| Formula | Case | Theory | Remark | Result |
|---|---|---|---|---|
| amorphous-phase Ga2O3 | nearest metal to an H on metal at interstitial H (charge -1) | r2SCAN ΔSCF | not checked against measurements; a learned potential made the glass; without the cell's charged background, about 0.2 eV higher per unit of positive charge; some sites aren't minima in HSE06; some sites include a lasting rearrangement of the glass; most sites probably have a lower form | Ga 2p binding energy minus its mean value in the defect-free film (averaged over 16 Ga sites) -0.34 eV; lowest shift in Ga 2p core-electron binding energy (ΔCEBE) among 16 gallium sites, measured from the gallium mean in the defect-free film -0.88 eV; Ga 2p core-level binding energy shift relative to the Ga average in the defect-free film (maximum over 16 sites where the atom is Ga) 0.12 eV; mean core-level binding-energy shift ΔE_B of Ga 2p (9 sites bonded to 3 O and 1 H, zero at the Ga average of the defect-free film) -0.20 eV; mean core-level binding-energy shift ΔE_B of Ga 2p (6 sites bonded to 4 O and 1 H, zero at the Ga average of the defect-free film) -0.47 eV |
| bilayer of a-Al2O3 on top of a-InGaZnO4 | Ga atom (bonded to 4 O at 1.86 to 1.93 Å and 1 F at 1.91 Å; bonded to the added F; 0.8 Å into the amorphous InGaZnO4 from the interface) at an O vacancy with added F (charge +1; 2.3 Å into the amorphous InGaZnO4 from the interface) in a stack | PBEsol ΔSCF on HSE06 geometries | atoms' shifts narrowly missed their lab check; one small model of the interface | Ga 2p chemical shift from the average binding energy in the bulk-like region of the amorphous InGaZnO4 in the absence of the defect 0.46 eV; initial-state contribution to the Ga 2p core-level shift relative to the mean line position inside defect-free amorphous InGaZnO4 0.09 eV; final-state shift ΔE_FS(Ga 2p) vs. the mean line inside a-InGaZnO4 without the defect 0.37 eV |